Calculations on zeta-N$_{3}$Ti$_{4}$ with GFN1-xTB (tight binding) (remark: without LO-TO splitting) yield a highest zone-center phonon of 437 cm⁻¹. Calculations on BiKLiTl [R3m] with r2SCAN (remark: without LO-TO splitting) yield a highest zone-center phonon of 328 cm⁻¹.